Computed values

| Formula | Symmetry | Functional | Remark | Computed energy gap [eV] |
|---|---|---|---|---|
| Tm2O2S | P-3m1 | HSE06 | 4f levels left out | 4.16 |